DFT results

We ran PET-MAD-S 1.6 (machine-learned potential) on ZrGaAl (Pmma, orthorhombic) (remark: doubtful: it relaxed to a cell whose proportions differ from the given one's by over 8%) and found that its V/N is 17.8 Å^3/atom.

We ran r²SCAN on NaAgHgGeSSe₃ (P1, triclinic) (+2% biaxial strain in the (010) plane, other dimensions held) and found that its E(ε) − E(0) is 4.914 meV atom⁻¹ and its half-trace of the in-plane stress tensor (compression negative) is 1.464 GPa.

We ran LDA on Hf2S3Se (Pm) and found that its enthalpy of formation is -1.63 eV atom⁻¹.

We ran PBEsol on Hg₇Se₆Te (R3m, rhombohedral) (at 1.5 GPa) (remark: without LO-TO splitting) and found that its highest-frequency Γ mode without LO–TO splitting is 183 cm⁻¹.

We ran r²SCAN on AgZnInTe₃ (P1, triclinic) and found that its V/N is 32.2 Å^3/atom.

We ran HSE06 on Ga₂AlB₂Sb₅ (R3m, rhombohedral) and found that its calculated Eg (direct) is 0.224 eV.

We ran HSE06 on Ti₂MoAu (Fm-3m, cubic) and found that its N(E) within ~0.2 eV of EF is 0.768 states/eV per atom, its average electron speed at the Fermi level is 3.638 10⁵ m/s, its polycrystalline shear modulus in the Voigt-Reuss-Hill approximation is 73.38 GPa, its VRH-averaged elastic modulus E is 194.5 GPa, its elastic modulus C11 is 280.8 GPa and its elastic modulus C12 is 137.5 GPa.

When W₄Si₃Ge₅ (Imm2, orthorhombic) (at 10 GPa) is calculated with r2SCAN+SOC, the N(E) within ~0.4 eV of EF is 0.157 states/eV per atom.